According to r2SCAN+U, chromium(III) sulfate (Cr₂(SO₄)₃) (R-3) has a bulk over shear modulus of 1.41, a longitudinal sound speed of 6.35 km/s, a transverse sound speed of 3.84 km/s, a mean sound speed of 4.24 km/s, a Debye temperature of 545 K and a minimum lattice thermal conductivity of 1.5 W/(m K).